Simulation summary

wurtzite GaN in P6_3mc, Mn_Ga–F_N center, charge -1, spin 5/2, about C1 symmetry, nucleus: Ga with 3 N at 2.00 to 2.06 Å, 3.08 Å from the atom with the most spin; hybrid DFT (HSE06); quadrupole coupling eQVzz/h of ⁶⁹Ga: -24.7 MHz; field-gradient asymmetry η: 0.69; net spin on the atom (in its Voronoi cell): 0.004 electrons; net s spin on the atom (in its PAW sphere): -0.003 electrons; net p spin on the atom (in its PAW sphere): -0.004 electrons; net d spin on the atom (in its PAW sphere): 0.003 electrons
β-gallia, Ga-site Tc, charge +2, spin 1, on the Ga site with 6 O at a mean 2.00 Å, about C1 symmetry, nucleus: Ga with 6 O at 1.91 to 2.18 Å, 3.17 Å from the atom with the most spin; DD-PBE0 on HSE06 geometries; quadrupole coupling eQVzz/h of ⁶⁹Ga: 13.0 MHz; net spin on the atom (in its Voronoi cell): 0.006 electrons